Computed values

1. LaPd2In2 (P21/m): phonons alone in r2SCAN, at 300 K r2SCAN electron mean free path at 300 K 4.1 nm
2. Ti5Al2C3 MAX phase: phonons alone in r2SCAN, at 300 K r2SCAN electron mean free path at 300 K 12.2 nm
3. Tm2GaGe (P21/m): phonons alone in r2SCAN, at 300 K r2SCAN electron mean free path at 300 K 5.7 nm
4. Hf4Zr3N8 (C2/m): phonons alone in r2SCAN, at 300 K r2SCAN electron mean free path at 300 K 7.0 nm
5. Zr5Pb3Sn (P63/mcm): phonons alone in r2SCAN, at 300 K r2SCAN electron mean free path at 300 K 5.0 nm
6. Na2CdPb (F-43m): phonons alone in r2SCAN, at 300 K r2SCAN electron mean free path at 300 K 31.0 nm
7. ruthenium diboride (RuB2) (Pmmn): phonons alone in r2SCAN, at 300 K r2SCAN electron mean free path at 300 K 8.9 nm
8. In3GeO6 (R-3): phonons alone in r2SCAN, at 300 K r2SCAN electron mean free path at 300 K 14.8 nm
9. MoCoB (Pnma): phonons alone in r2SCAN, at 300 K r2SCAN electron mean free path at 300 K 9.5 nm
10. SrCdGa (C2/m): phonons alone in r2SCAN, at 300 K r2SCAN electron mean free path at 300 K 6.6 nm
11. Ti2ZnB2 (Cmmm): phonons alone in r2SCAN, at 300 K r2SCAN electron mean free path at 300 K 13.1 nm
12. Sc4GaS3 (I4/mmm): phonons alone in r2SCAN, at 300 K r2SCAN electron mean free path at 300 K 11.4 nm
13. Li2AgGa2 (R-3m): phonons alone in r2SCAN, at 300 K r2SCAN electron mean free path at 300 K 12.4 nm
14. Pd5AlSe2 (I4/mmm): phonons alone in r2SCAN, at 300 K r2SCAN electron mean free path at 300 K 3.4 nm
15. Rb2Au3Pb (Pmma): phonons alone in r2SCAN, at 300 K r2SCAN electron mean free path at 300 K 3.8 nm
16. scandium digermanide (ScGe2) (Cmcm): phonons alone in r2SCAN, at 300 K r2SCAN electron mean free path at 300 K 6.9 nm
17. La4P2Br3 (P-3m1): phonons alone in r2SCAN, at 300 K r2SCAN electron mean free path at 300 K 5.4 nm
18. YAg4Al2 (I4/mmm): phonons alone in r2SCAN, at 300 K r2SCAN electron mean free path at 300 K 8.7 nm
19. Sc2AlSi2 (P4/mbm): phonons alone in r2SCAN, at 300 K r2SCAN electron mean free path at 300 K 9.0 nm
20. Th4GeAs3 (Pm-3m): phonons alone in r2SCAN, at 300 K r2SCAN electron mean free path at 300 K 8.8 nm
21. 1T-titanium ditelluride (P-3m1): phonons alone in r2SCAN, at 300 K (remark: relaxed again to a c axis 7% longer than its try's) r2SCAN electron mean free path at 300 K 4.6 nm
22. Nb3Rh (Pm-3n): phonons alone in r2SCAN, at 300 K r2SCAN electron mean free path at 300 K 5.0 nm
23. SrMg5Sn2 (Immm): phonons alone in r2SCAN, at 300 K r2SCAN electron mean free path at 300 K 7.7 nm
24. ScPtZn (Cmcm): phonons alone in r2SCAN, at 300 K r2SCAN electron mean free path at 300 K 9.9 nm